bare W(110) surface, Br atom (bonded to 3 W of the surface; one of 2 alike) of reacted Br2 (split into 2 × Br (on W)), adsorbed at an areal density of 0.88/nm²
functional: r2SCAN+rVV10
remark: other products may be lower
d_min(Br_ads–W_surf): 2.64 Å
maximum Br–W bond distance to the substrate: 2.72 Å
height above the topmost non-hydrogen atom of the adsorbate-free surface: 2.1 Å